According to DFT (r2SCAN), an Al atom occupying a Si lattice site (next to 3 Ge and 1 Si) in Ge$_3$Si [No. 5] (site fraction 1/6) has a substitution energy of 0.50 eV.
According to DFT (PBEsol), the (311) surface of RhCo3 [Pm-3m] (4.3 Å film) has a magnetization M of 1.62 μ_B/atom.
At the PET-OMat-S (machine-learned potential) level, FeSSe [No. 198] shows a bulk modulus B of 138 GPa.
According to DFT (r2SCAN), Ni substituting for Fe in RuFeIr6 [P4/mmm] (1 in 4) (remark: doubtful) has a D(E) averaged from about 0.4 eV below to about 0.4 eV above E$_F$ of 0.843 states/eV per atom, a spin polarization around the Fermi energy of 0.06 %, a total spin moment m$_s$ of the cell of 5.967 μ_B and a maximum local spin moment of 3.357 μ_B.
According to DFT (PBEsol), the (101) surface of triuranium silicide (U$_3$Si) [No. 140] (4.8 Å thin film) has a D(E) averaged from about 0.2 eV below to about 0.2 eV above E$_F$ of 2.772 states/eV per atom.
According to hybrid DFT (HSE06), the (110) surface of HfIr$_2$Mn [No. 225] (6.7 Å thin film) (remark: doubtful: it includes the strain energy of another functional's geometry) has a surface energy γ of 2.33 J/m2.
According to SevenNet-l3i5 (machine-learned potential), CuMn$_3$O$_4$ [No. 69] (remark: doubtful: the cell and its end members may not have kept one structure) has a CuO–MnO mixing energy (P42/mmc endmembers as reference) of -39.15 meV per atom.
At the WC level, the (11-20) surface of CsSnSb [P63mc] (9.0 Å film) shows an ionisation energy of 3.00 eV.
At the MACE-MPA-0 (machine-learned potential) level, a Tl atom occupying an In lattice site in CuIn$_2$MnS$_4$ [No. 121] (site fraction 1/8) shows a substitution energy of 0.17 eV.
According to DFT (PBEsol), vanadium digermanide (VGe$_2$) [No. 139] has an a-axis length of 3.238 Å, a length of lattice vector c of 8.167 Å, a density ρ of 7.610 g cm⁻³, an average nearest-neighbor distance ⟨d$_{NN}$⟩ of 2.631 Å and a minimum interatomic distance of 2.627 Å.
At the DFT (PBEsol) level, In substituting for Y in YSc4O [Cmcm] (1 in 4) (remark: doubtful: it relaxed to a cell whose proportions differ from the given one's by over 8%) shows a substitution energy of -1.13 eV.
At the DFT (PBEsol) level, the (010) surface of As$_2$Ga$_3$InP$_2$ [No. 8] (4.0 Å thin film) shows an ionisation energy of 5.35 eV.
According to TM, Ba$_2$LaRu$_6$Sb$_6$ [No. 69] (remark: doubtful: it includes the strain energy of another functional's geometry) has a BaRu$_2$Sb$_2$–LaRu$_2$Sb$_2$ mixing energy (I4/mmm endmembers as reference) of 12.55 meV per atom.
At the DFT (r2SCAN) level, a neutral interstitial Kr atom in CsIO$_6$Pd [No. 149] (supercell of 27 atoms) shows a calculated largest eigenvalue gap in the neighborhood of the Fermi level of 2.031 eV and a calculated occupied-unoccupied gap of 2.031 eV.
At the DFT (r2SCAN) level, B$_2$Cu$_2$HgSe$_8$Zn$_3$ [No. 5] shows a volume per atom of 20.4 Å3/atom.
According to r2SCAN+rVV10, a two-dimensional crystal of germanium monoxide (GeO) [No. 44] (2-layer slab) has a cleaving energy of 0.12 J/m2.
At the r2SCAN+SOC level, a neutral Zr-site vacancy (17-fold site) in SSn$_3$Zr$_5$ [No. 193] (36-atom supercell, referenced to the pure elements) (remark: doubtful: it includes the strain energy of another functional's geometry) shows a defect formation enthalpy ΔH$_f$ of 2.39 eV.
At the DFT (PBEsol) level, a (10$\bar{1}$0)-oriented film of Al$_4$Fe$_3$Mn$_2$ (film thickness ~14 Å, plane indexed on the ordered lattice, In replacing the outermost Al atoms) shows a D(E) averaged from about 0.2 eV below to about 0.2 eV above E$_F$ of 0.898 states/eV per atom, a spin polarization around the Fermi energy of -26.35 % and a maximum local spin moment of 3.250 μ_B.
At the PBEsol+DMFT level, Ni substituting for Ge in FeGe2 [I4/mcm] (1 in 16) shows a largest local d moment surviving at long times in the paramagnet of 1.022 μ_B and a largest instantaneous d-electron local moment of 1.934 μ_B.
At the TM level, a Ti atom occupying an Al lattice site in magnesium aluminate spinel [No. 227] (site fraction 1/16) (remark: doubtful: it includes the strain energy of another functional's geometry) shows a substitution energy of 1.44 eV.
According to SCAN+rVV10, Pb$_2$S$_2$SnTe [No. 164] (remark: doubtful) has an electron effective mass m* of 0.13 m_0.
According to DFT (PBEsol), a neutral Cu antisite on the Mg site (13-fold site) in CuIrMg$_4$ [No. 123] (supercell of 24 atoms) has a D(E) averaged from about 0.4 eV below to about 0.4 eV above E$_F$ of 0.327 states/eV per atom.
At the DFT (r2SCAN) level, a (10$\bar{1}$0)-oriented film of AlCu$_5$ (approximately 8 Å in thickness, {11-20}-oriented in the parent hexagonal frame, cobalt in place of the outermost copper) shows a D(E) averaged from about 0.2 eV below to about 0.2 eV above E$_F$ of 0.450 states/eV per atom, a spin polarization around the Fermi energy of -25.36 % and a maximum local spin moment of 1.852 μ_B.
According to DFT (PBEsol), Fe$_3$Mn$_3$Ni$_4$ [No. 123] (remark: doubtful) has an a-axis length of 2.440 Å, a length of lattice vector c of 17.70 Å, a density ρ of 8.936 g cm⁻³, an average nearest-neighbor distance ⟨d$_{NN}$⟩ of 2.437 Å and a minimum interatomic distance of 2.431 Å.